DFT results

r2SCAN+SOC gives CsRbBr4 (C2/m) a mean atomic volume of 44 Å3/atom.